Calculated properties

## thermal ALD of Ru on Ru(10-11) from (1-isopropyl-4-methylbenzene)(cyclohexa-1,3-diene)ruthenium and H2, doses: 10 Pa for 2 s then 100 Pa for 10 s, with 5 s purges, chd: 1,3-cyclohexadiene, cymene: p-cymene
a mean-field microkinetic model on RPBE//rev-vdW-DF2 (worse than guessing on published processes) results
remark: this model missed its lab check; the model has no sink for the precursor's carbon, so any that stays limits growth; no growth of Ru; that may be false, as this functional puts deposition too far uphill
net Ru growth per cycle at 100 °C: 0.00 atoms/nm²
net Ru growth per cycle at 200 °C: 0.00 atoms/nm²
net Ru growth per cycle at 300 °C: 0.00 atoms/nm²
net Ru growth per cycle at 400 °C: 0.00 atoms/nm²